Calculated properties

[PBEsol ΔSCF on r2SCAN geometries] diamond (C), Si(C)-N(C), charge +1, atom: Si with 1 N at 1.72 Å and 3 C at 1.72 Å, part of the defect (remark: such values missed their lab check; the frozen core may make Si's shifts 10 to 20% too large): core-level Si 2p binding-energy shift (relative to Si on C's site at charge 0) = 1.88 eV
[r²SCAN] Mn at the Σ11 (113) symmetric tilt boundary about [1-10] in fcc Ir, replacing Ir, 8.16 solute atoms per nm²: shortest Mn-Ir distance = 2.52 Å, shortest Mn-Mn distance = 2.72 Å, Bader charge of the Mn solute = 0.92 e, expansion normal to the boundary, relative to the clean one = -0.07 Å, magnetic moment of the Mn solute = 3.52 μB
[r2SCAN on r2SCAN+rVV10 geometries] hydroxylated wurtzite ZnO(0001), with 5.6 bridging OH per nm², surface Zn atom (bonded to 4 O; 1.3 Å below the adsorbate-free surface's top heavy atom; one of 3 alike) beside reacted GaMe3 (split into C2H6Ga (on O) and CH3 (on Zn)), coverage 0.92 per nm² (remark: the slab has an unscreened polarization field; other products may be lower): Bader charge of Zn (ground state) = 1.28 e, Bader charge of Zn (with the core hole, counting its charge) = 1.85 e, range of the initial-state Zn 2p3/2 shifts over the like atoms (highest less lowest) = 0.31 eV
[transition-state theory on ωB97M-V//r2SCAN+rVV10] Si(100)-(2×1):F with one F on each dimer atom, etch step (*Ge)2SiF2 + HF(g) → (*Ge)SiF3 + *GeH (HF breaking the Si-Ge back bond; once the site has reacted with 1 F2; Ge in place of two of the site's Si neighbours), 1.18 nm² surface cell (remark: r2SCAN+rVV10 missed its lab check on barriers): log10 of the rate of crossing the barrier in s⁻¹ (from the gas at 1 Torr, per free site, 25 °C) = -16.7, log10 of the rate of crossing the barrier in s⁻¹ (from the gas at 1 Torr, per free site, 250 °C) = -8.4, log10 of the rate of crossing the barrier in s⁻¹ (from the gas at 1 Torr, per free site, 600 °C) = -3.9, log10 of the rate constant of crossing the barrier in s⁻¹ (from the adsorbed state, 25 °C) = -12.3, log10 of the rate constant of crossing the barrier in s⁻¹ (from the adsorbed state, 250 °C) = -1.8, log10 of the rate constant of crossing the barrier in s⁻¹ (from the adsorbed state, 600 °C) = 3.7
[transition-state theory on optB88-vdW//r2SCAN+rVV10] amorphous Si3N4 with 4.3 NH2 and 4.3 NH per nm², carrying the product of Ru(dmbd)(CO)3 → Ru(dmbd)(CO)2* + CO, H2 adsorbed, 1.16 nm² cell (remark: not checked against measurements; one patch of a glass that a learned potential made; the slab has a lower form): log10 of the rate constant of molecular desorption in s⁻¹ (150 °C) = 12.9, log10 of the rate constant of molecular desorption in s⁻¹ (250 °C) = 13.0, log10 of the rate constant of molecular desorption in s⁻¹ (350 °C) = 13.0, log10 of the rate constant of molecular desorption in s⁻¹ (450 °C) = 13.0
[r²SCAN] amorphous In-Ga-Zn oxide (In:Ga:Zn = 4:2:3), Ga atom (bonded to 4 O; 2.67 Å from the defect) at interstitial H (charge -1; as H on metal; nearest metals In at 1.8 Å, Ga at 2.3 Å, Ga at 2.7 Å, Zn at 2.8 Å and Zn at 3.0 Å) (remark: not checked against measurements; a learned potential made the glass; usually not the lowest form at this charge; without the cell's charged background, about 0.2 eV higher per unit of positive charge; with the core hole its sign may differ): initial-state Ga 1s binding-energy shift (relative to its element's mean in the defect-free film) = -0.09 eV, initial-state Ga 1s binding-energy shift (relative to the same atom without the defect) = 0.06 eV
[r2SCAN+rVV10] planar-constrained hexagonal h-AlN with 16.7% of the cations replaced by Sc, εxx = εyy = +1% referred to the wurtzite phase's (0001) plane, one SQS realization, Al40Sc8N48 (remark: not checked against measurements): energy relative to the wurtzite film = 259.3 meV per formula unit
[r²SCAN] amorphous InGaZnO4 (cooled at 270 K/ps), Ga atom (bonded to 4 O at 1.80 to 1.91 Å) (the higher in coupling of 2 such), defect-free, quenched sample 1 (remark: such values missed their lab check; a learned potential made the glass): quadrupole coupling C_Q of ⁷¹Ga = 23.4 MHz, field-gradient asymmetry η = 0.45
[PBEsol (partly with r2SCAN force constants) + T-matrix and Boltzmann transport] cubic InAs (space group F-43m), F(As) defect, 1E20 defects/cm3 of charge +2, F relaxes away from the ideal site, phonon scattering by carriers not included (remark: the same calculation in r2SCAN missed its lab check on dopants that give free carriers; the defect's scattering is probably a little low; the host's gap nearly or wholly closes in this functional; rough, as a distortion around the defect is nearly unstable): lattice thermal conductivity at 300 K (free paths limited by boundaries to 20 nm) = 2.12 W/(m K), lattice thermal conductivity at 300 K (free paths limited by boundaries to 100 nm) = 3.27 W/(m K), lattice thermal conductivity at 300 K (free paths limited by boundaries to 1000 nm) = 4.67 W/(m K)
[rev-vdW-DF2//PBE0-D3(BJ)] the gas-phase reaction CH2CHCHO → CH2CHCO + H: reaction enthalpy at 298 K = 358.2 kJ/mol
[LAK on r2SCAN geometries] amorphous phase of In-Ga-Zn-O with 5:1:6 cation stoichiometry, In atom (bonded to 5 O; 2.60 Å from the defect) at interstitial H (charge -1; as a hydroxyl; nearest metals In at 2.6 Å, Zn at 2.6 Å, In at 2.7 Å, Zn at 2.7 Å and In at 2.8 Å) (remark: such values missed their lab check, which had only other elements; a learned potential made the glass; the structure isn't a minimum in HSE06; it may ionize in a larger cell; metals trap two of the electrons, and in HSE06 such forms are almost never as stable as charge +1; the sign means little, as η is near 1): quadrupole coupling C_Q of ¹¹⁵In = 277 MHz
[r2SCAN on HSE06 geometries] alpha-quartz SiO2, V(O)-Mg(Si), charge -1, spin 1/2, about C1 symmetry, nucleus: O with 2 Si at 1.61 Å, 1.61 Å from the atom with the most spin: quadrupole coupling eQVzz/h of ¹⁷O = -5.26 MHz, net spin on the atom (in its Voronoi cell) = 0.054 electrons
[DD-PBE0 on r2SCAN+rVV10 geometries] Ca-substituted rocksalt MgO (2 Ca_Mg per 16-f.u. cell), one quasi-random cell, stress-free, space group Fmmm (remark: not checked against measurements): calculated band gap = 7.58 eV
[r²SCAN] In at the Σ13 (320)[001] symmetric tilt grain boundary in fcc Cu, substitutional at a Cu site 2.7 Å from the GB plane, one solute per 0.69 nm² (remark: this method missed its lab check): segregation energy from a substitutional site in bulk Cu (negative if bound) = -0.25 eV
[HSE06] Si vacancy near the interface of HfO2/SiO2 on Si0.75Ge0.25(001) strained to Si, 7.3 Å into the Si0.75Ge0.25 from interface 1, the upper (001) face of Si0.75Ge0.25 against SiO2, at a site bonded to 2 Ge + 2 Si, Fermi level at the VBM of Si0.75Ge0.25, against Si (remark: one site in one model; not converged with the cell's size; not checked against measurements): formation energy (charge 0) = 3.48 eV, formation energy (charge -1) = 3.84 eV, formation energy (charge -2) = 4.56 eV
[transition-state theory with Eckart tunneling on CCSD(T)//ωB97X-D3(BJ)] gas-phase formation of SiCl4 and H2 from SiHCl3 and HCl by protonolysis (remark: the same calculation in ωB97M-V missed its lab check on rates): log10 of the rate constant in cm³ molecule⁻¹ s⁻¹ (100 °C, high-pressure limit) = -39.5, log10 of the rate constant in cm³ molecule⁻¹ s⁻¹ (200 °C, high-pressure limit) = -33.9, log10 of the rate constant in cm³ molecule⁻¹ s⁻¹ (300 °C, high-pressure limit) = -30.2, log10 of the rate constant in cm³ molecule⁻¹ s⁻¹ (400 °C, high-pressure limit) = -27.6